Computed values

Q: What does PBE0-D3(BJ)/SMD//B3LYP-D4 give for the cleavage of the Si–Ge bond by HF in water for the SiH₂(GeH₃)-GeH₃ cluster model of SiGe (plus 4 explicit H2O, etchant conc. 1 M, proceeding associatively) (remark: this method missed its lab check; a structure keeps a stray imaginary mode)?
A: The relative Gibbs energy ΔG of INT2 (bond cleaved, incoming group bound to the central atom, 25 °C, separated reactants as zero) is 101.0 kJ/mol.

Task: estimate the PBE0-D3(BJ)/SMD//B3LYP-D4 result for the aqueous cleavage of the Si-N bond of Si(NH2)F2-N(SiH3)2 (a cluster model of silicon nitride) by HF with H3PO4 (3 further explicit waters, etchant at 1 mol/L, its parts already together, associative path) (remark: this method missed its lab check; a structure keeps a stray imaginary mode).
Answer: ΔG of the second intermediate vs. separated reactants (adduct, 25 °C) -38.0 kJ/mol

Task: estimate the ωB97M-V/SMD//B3LYP-D4 result for Si–Si bond rupture in aqueous medium with HF₂⁻ as the etching species (silicon represented by the cluster SiH₂(OH)–SiH(SiH₃)₂) (plus 3 explicit H2O, etchant conc. 1 M, proceeding associatively) (remark: this method missed its lab check).
Answer: relative Gibbs energy ΔG of INT2 (bond cleaved, incoming group bound to the central atom, 25 °C, separated reactants as zero) 28.0 kJ/mol